r2SCAN+rVV10 run on Mg monomer on Mo(110) finished: shortest interatomic distance to Mo at the top of the lowest hopping barrier = 2.76 Å, transition-state height above the clean surface's topmost atom, for the lowest-barrier hop = 2.33 Å, q_Bader(TS), lowest-barrier hop = 1.00 e, magnitude of the adatom's Hirshfeld magnetic moment (spin only) at the easiest hop's transition state = 0.00 Bohr magnetons